Computed values

TiNi2Sn [Fm-3m], Si substituting for Sn, 1 in 8 by DFT-r2SCAN → a-axis length 6.033 Å, mean distance between the dopant and its 8 nearest neighbours 2.387 Å, per-atom volume change ΔV/V_0 -1.680 %
Zn3Cu2Ni [#123] by DFT-r2SCAN → V/N 12 A^3/atom
MoW4Ta3 [#123], Bi_Ta (site 2 of 2), substitution level 1/12 by DFT-HSE06 → energy of substitution 3.4 eV
rock-salt SnSe [Fm-3m], Lu substituting for Sn, 1 in 16 by rev-vdW-DF2 (remark: doubtful) → energy of substitution -2.5 eV
In2NP [#156], Vac_In× (site 4 of 6), 36-atom host supercell, chemical potentials taken from the elemental phases by DFT-r2SCAN → formation energy 4.4 eV
IrSiTe [#14], (001) facet, t_film = 11.6 Å by DFT-HSE06 (remark: doubtful: it includes the strain energy of another functional's geometry) → specific surface energy 1.2 J/m²
Pt2CoCr [#139], (100) facet, t_film = 3.7 Å by DFT-PBEsol (remark: not the ground state) → electronic density of states near the Fermi level (within about 0.2 eV) 1.599 states/eV per atom, spin polarization near the Fermi level 4.75 %, largest local magnetic moment (spin contribution) 2.496 μ_B
AlMo4S8 [#119], (001) facet, t_film = 14.5 Å by DFT-r2SCAN → electronic density of states near the Fermi level (within about 0.2 eV) 0.309 states/eV per atom, spin polarization near the Fermi level 1.37 %, largest local magnetic moment (spin contribution) 0.221 μ_B
YPd2ZnGa2 [P-3m1], (11-20) surface, 4.3 Å film by DFT-r2SCAN (remark: doubtful) → electronic density of states near the Fermi level (within about 0.2 eV) 0.487 states/eV per atom
Y2FeIr4P3 [C222], Ru substituting for Ir (site 2 of 3), 1 in 12 by MACE-MPA-0 (machine-learned potential) → energy of substitution -0.3 eV
Mo2TiZr3N6 [#2], Mo_Zr× (site 2 of 2), 36-atom host supercell, chemical potentials taken from the elemental phases by PET-OMAD-S (machine-learned potential) → formation energy 2.2 eV
ScZrNi4Al2 [P-6m2], Ga substituting for Al, 12.5% Ga by mBEEF → electronic density of states near the Fermi level (within about 0.4 eV) 0.612 states/eV per atom
GaIn4NAs4 [#82], (100) facet, t_film = 18.2 Å by DFT-r2SCAN → E_vac − E_CBM 4.4 eV
Zn2CdBeS4 [#8], P_S (site 1 of 8), substitution level 1/16 by DFT-PBEsol (remark: doubtful) → total spin moment per cell 0.109 μ_B, largest local magnetic moment (spin contribution) 0.032 μ_B
orthorhombic platinum silicide, Fe_Pt, substitution level 1/16 by DFT-r2SCAN → electronic density of states near the Fermi level (within about 0.4 eV) 0.242 states/eV per atom
Ta6W5Ru [Immm], neutral Ru-on-W antisite (site 3 of 3), 24-atom cell by DFT-r2SCAN → electronic density of states near the Fermi level (within about 0.4 eV) 0.485 states/eV per atom